AgInC4P2N2 in Cmm2 / r²SCAN / hole mass (harmonic mean over directions) 2.197 m_e